Simulation summary

We ran r²SCAN on Ba2Nd3Te6 (C2/m) and found that its r2SCAN electron-phonon resistivity at 300 K in the lowest-resistivity direction is 47.88 micro-ohm cm.
We ran HSE06 on LuZn3GaO6 (R3m) and found that its volume is 12.1 A^3/atom.
When Cu2ZnSnTe3Se (P1) (temperature: 300) is calculated with Boltzmann equation in r2SCAN, the r2SCAN BTE lattice thermal conductivity at 300 K, averaged over x, y and z is 7.29 W/m-K, the lattice thermal conductivity along the least conductive direction at 300 K (r2SCAN) is 6.92 W/m-K, the κL,max/κL,min (r2SCAN, 300 K) is 1.09, the mean fractional phonon linewidth ⟨Γ/ω⟩ at T = 300 K from r²SCAN is 1.5 % and the coherence fraction κC/(κP + κC) at 300 K from r2SCAN BTE calculations is 1.19 %.
When CsTe4 (P2_1/c) is calculated with r²SCAN, the bulk modulus B is 13 GPa.
We ran r2SCAN+rVV10 on AgInSeS (I2_12_12_1) and found that its D_calc is 5.37 g/cm³, its ΔE vs. competing phases is 5 meV/atom and its E_coh per atom is 3.42 eV/atom.
We ran r²SCAN on Zn2Co3O8 (P6_3mc) and found that its calculated min. direct gap is 0.56 eV.
When Y10Sn3Te3 (P-62m) is calculated with r2SCAN+rVV10, the width of the photon-energy range with indefinite permittivity is 0.00 eV, the chroma in the L*a*b* color space is 2, the CIELAB lightness is 72, the color coordinate a* is 1, the CIE 1976 colour parameter b* is 2 and the lowest plasma energy ħω_p over all polarisations is 1.93 eV.
When MnAlSbO5 (Pbam) is calculated with r2SCAN+U, the E_f is -2.13 eV/atom.
We ran HSE06 on Mg2CdSeS2 (Cmc2_1) and found that its calculated min. direct gap is 3.45 eV.
We ran r²SCAN on Ta5Al3C (P6_3/mcm) and found that its rms group velocity of electrons at the Fermi energy is 4.06 10⁵ m/s, its plasma frequency for light polarized along a is 2.39 eV, its plasma energy along the b direction is 2.39 eV and its plasma energy along the c direction is 3.68 eV.
When AgHg2AlTe4 (I-42m) (temperature: 300) is calculated with Boltzmann equation in PET-MAD, on a structure that the potential relaxed and DFT didn't, the MLIP-BTE ⟨κ_lat⟩ at 300 K is 0.849 W/m-K, the mean phonon thermal conductivity κph at 300 K for isotopically pure material (Boltzmann transport, machine-learned force field) is 0.85 W/m-K, the average phonon broadening relative to mode frequency at 300 K from the BTE with a machine-learning force field is 6.85 %, the proportion of lattice thermal conductivity due to interband phonon tunnelling at 300 K (Boltzmann transport, machine-learned interatomic potential) is 9.59 %, the τ_4ph⁻¹/τ_tot⁻¹ for heat-carrying phonons at T = 300 K (machine-learned potential, Boltzmann equation) is 38.7 % and the phonon mean-free-path at a normalised accumulated thermal conductivity of 0.5 at 300 K (Peierls–Boltzmann equation, ML interatomic potential) is 104.6 nm.
We ran r2SCAN+U+rVV10 on Cr2Si2O7 (C2/m) and found that its volume is 10.4 A^3/atom.